An O atom (bonded to 4 In; 2.94 Å from the defect) at an O vacancy holding two H (charge 0; as two H on metals; the missing O was bonded to 2 In and 1 Zn; nearest metals In at 2.1 Å, In at 2.1 Å, Zn at 2.2 Å, In at 3.2 Å and Zn at 3.2 Å) in amorphous In-Ga-Zn oxide (In:Ga:Zn = 5:1:3) was studied in HSE06 on r2SCAN geometries (remark: such values missed their lab check; a learned potential made the glass), where its ¹⁷O quadrupolar coupling constant C_Q equals -2.52 MHz.

Within r2SCAN with semicore states, an O atom (bonded to 2 Ga and 1 Zn at 1.85 to 1.94 Å) (the higher in coupling of 2 such) in amorphous indium gallium zinc oxide with an atomic ratio of In:Ga:Zn = 1:3:2 (quenched structure 1, no defects) (remark: such values missed their lab check; a learned potential made the glass) is found to have a ¹⁷O quadrupolar coupling constant C_Q of 5.89 MHz.